Relaxed structures from a DFT study of a vacancy of S in ZnS (F-43m)

They can include metastable forms, forms that only their symmetry keeps from distorting, and reference structures, such as a clean host or a free molecule. Many lattices were held, and may come from another functional. Learned potentials proposed many of the starting structures, and made any amorphous part.

A supercell with the defect (107 S and 108 Zn atoms, charge -2), relaxed in r2SCAN:
215
Lattice="0 16.1704 0 -16.1704 0 0 0 0 16.1704" pbc="T T T"
Zn -13.598 2.572 0.037
Zn -2.694 2.605 0.03
Zn -8.062 2.681 0.016
Zn -10.804 5.366 0.021
Zn -5.376 5.368 0.016
Zn -0.014 5.369 0.009
Zn -13.489 8.108 0.016
Zn -8.062 8.108 0.021
Zn -2.681 8.107 0.01
Zn -10.803 10.794 0.016
Zn -5.267 10.903 0.04
Zn -0.001 10.87 0.031
Zn -13.566 13.475 0.03
Zn -8.063 13.489 0.01
Zn -10.802 16.156 0.009
Zn -5.3 16.169 0.03
S -14.996 1.175 1.268
S -9.433 1.338 1.347
S -12.179 3.992 1.325
S -1.348 4.02 1.347
S -14.832 6.738 1.347
S -9.433 6.737 1.347
S -4.034 6.738 1.347
S -6.688 9.483 1.325
S -1.348 9.455 1.348
S -9.432 12.137 1.347
S -3.869 12.302 1.268
S -12.15 14.822 1.347
S -6.715 14.823 1.348
S -3.869 1.174 1.426
S -6.687 3.992 1.37
S -12.178 9.483 1.37
S -14.996 12.301 1.427
Zn -5.267 2.572 2.657
Zn -0.003 2.605 2.665
Zn -10.803 2.68 2.679
Zn -13.49 5.367 2.679
Zn -8.062 5.366 2.674
Zn -2.681 5.369 2.685
Zn -10.804 8.108 2.674
Zn -5.377 8.108 2.679
Zn -0.014 8.107 2.686
Zn -8.063 10.794 2.679
Zn -13.598 10.903 2.657
Zn -2.696 10.871 2.664
Zn -10.802 13.489 2.686
Zn -5.299 13.475 2.665
Zn -13.566 16.167 2.665
Zn -8.064 16.156 2.686
Zn -0.501 13.966 2.769
Zn -2.207 15.674 2.764
S -12.154 1.337 4.016
S -6.724 1.343 4.033
S -14.833 4.017 4.016
S -9.438 4.038 4.019
S -4.038 4.029 4.033
S -12.132 6.732 4.019
S -6.734 6.742 4.02
S -1.348 6.738 4.037
S -14.826 9.446 4.033
S -9.428 9.436 4.02
S -4.034 9.458 4.016
S -12.142 12.132 4.033
S -6.713 12.137 4.016
S -9.433 14.823 4.036
S -1.34 1.362 4.088
S -1.356 12.109 4.091
S -14.809 14.83 4.087
S -4.061 14.814 4.091
Zn -16.146 0.025 5.396
Zn -10.802 0.001 5.365
Zn -13.483 2.687 5.373
Zn -8.076 2.691 5.36
Zn -2.685 2.69 5.39
Zn -10.779 5.391 5.365
Zn -5.387 5.38 5.36
Zn 0.001 5.369 5.365
Zn -13.478 8.094 5.36
Zn -8.086 8.084 5.365
Zn -2.696 8.106 5.365
Zn -10.79 10.783 5.36
Zn -5.383 10.787 5.373
Zn -0.009 10.783 5.391
Zn -2.72 13.45 5.396
Zn -13.481 13.485 5.39
Zn -8.065 13.474 5.365
Zn -5.387 16.159 5.392
S -9.438 1.353 6.715
S -4.051 1.356 6.749
S -12.124 4.046 6.723
S -6.743 4.048 6.723
S -1.346 4.057 6.749
S -14.817 6.733 6.716
S -9.433 6.737 6.724
S -4.048 6.742 6.716
S -12.122 9.427 6.723
S -6.742 9.429 6.723
S -1.349 9.418 6.749
S -14.814 12.119 6.749
S -9.428 12.122 6.716
S -12.114 14.824 6.749
S -6.753 14.821 6.749
S -1.347 14.823 6.742
S -14.803 1.367 6.77
S -4.063 12.108 6.77
Zn -13.461 0.003 8.096
Zn -8.102 0.004 8.074
Zn -16.168 2.709 8.096
Zn -10.776 2.699 8.07
Zn -5.397 2.702 8.082
Zn -13.471 5.395 8.07
Zn -8.086 5.391 8.076
Zn -2.7 5.406 8.074
Zn -16.166 8.069 8.074
Zn -10.78 8.085 8.077
Zn -5.395 8.081 8.071
Zn -13.468 10.773 8.082
Zn -8.09 10.776 8.071
Zn -2.698 10.766 8.096
Zn -10.765 13.471 8.074
Zn -5.405 13.472 8.096
Zn -0.003 13.478 8.077
Zn -2.692 16.167 8.077
S -12.109 1.358 9.439
S -6.756 1.358 9.425
S -1.348 1.354 9.433
S -9.433 4.047 9.432
S -14.812 4.061 9.439
S -4.053 4.062 9.426
S -12.123 6.738 9.432
S -6.742 6.738 9.433
S -1.348 6.739 9.433
S -14.813 9.414 9.426
S -9.433 9.428 9.433
S -4.053 9.415 9.439
S -12.109 12.118 9.426
S -6.756 12.118 9.44
S -1.348 12.121 9.432
S -14.816 14.823 9.433
S -9.432 14.823 9.432
S -4.049 14.823 9.432
Zn -10.764 0.004 10.79
Zn -5.405 0.003 10.769
Zn -13.468 2.702 10.783
Zn -8.09 2.7 10.794
Zn -2.698 2.71 10.769
Zn -16.166 5.407 10.79
Zn -10.78 5.391 10.789
Zn -5.395 5.395 10.795
Zn -13.471 8.081 10.794
Zn -8.086 8.085 10.789
Zn -2.699 8.071 10.792
Zn -16.167 10.766 10.77
Zn -10.775 10.776 10.795
Zn -5.397 10.774 10.784
Zn -13.461 13.472 10.77
Zn -8.1 13.471 10.792
Zn -2.692 13.479 10.788
Zn -0.003 16.168 10.789
S -14.814 1.357 12.115
S -9.428 1.353 12.149
S -4.063 1.368 12.094
S -12.122 4.048 12.142
S -6.742 4.047 12.142
S -1.35 4.059 12.114
S -14.817 6.743 12.149
S -9.433 6.738 12.141
S -4.048 6.734 12.15
S -12.123 9.429 12.142
S -6.743 9.427 12.142
S -1.346 9.42 12.118
S -14.803 12.108 12.095
S -9.437 12.122 12.15
S -4.05 12.12 12.116
S -12.112 14.821 12.115
S -6.751 14.825 12.117
S -1.347 14.823 12.124
Zn -8.064 0.001 13.501
Zn -2.72 0.026 13.468
Zn -10.79 2.692 13.506
Zn -5.383 2.688 13.492
Zn -0.01 2.695 13.471
Zn -13.478 5.381 13.505
Zn -8.086 5.391 13.5
Zn -2.697 5.369 13.501
Zn -10.779 8.084 13.5
Zn -5.387 8.095 13.506
Zn 0.001 8.106 13.501
Zn -13.482 10.787 13.492
Zn -8.075 10.784 13.506
Zn -2.685 10.787 13.478
Zn -16.146 13.45 13.469
Zn -10.801 13.474 13.501
Zn -5.384 13.486 13.477
Zn -13.477 16.16 13.472
S -12.141 1.343 14.832
S -6.712 1.338 14.849
S -1.356 1.369 14.772
S -14.827 4.03 14.832
S -9.428 4.039 14.845
S -4.034 4.018 14.849
S -12.131 6.743 14.845
S -6.734 6.733 14.845
S -1.348 6.738 14.828
S -9.437 9.437 14.845
S -4.038 9.447 14.833
S -14.832 9.458 14.849
S -12.152 12.137 14.849
S -6.723 12.132 14.833
S -1.339 12.114 14.78
S -14.802 14.814 14.773
S -9.433 14.823 14.829
S -4.056 14.832 14.779
Zn -2.189 13.982 16.098
Zn -0.479 15.692 16.096
